First-principles data

crystal & symmetry & case & functional & result \\
\hline
cuprous chromite & P6$_3$/mmc & temperature: 300 & r²SCAN+U & share of the heat-carrying phonons' scattering that is by four-phonon collisions at 300 K by the Boltzmann equation in r2SCAN+U 15.4 %; free path beyond which half of the heat is carried at 300 K by the Boltzmann equation in r2SCAN+U 119.0 nm \\
GeLi$_2$P$_2$ & I-42d & - & r²SCANh & calculated band gap 2.12 eV \\